Computed values

We ran DFT-PBEsol on tetragonal FePt2 intermetallic (I41/amd) and found that its volume is 14 Å³ per atom.

When the (0001) surface of Nb3W (R-3m) (4.6 Å film) is calculated with HISS, the calculated band gap is 0.0 eV.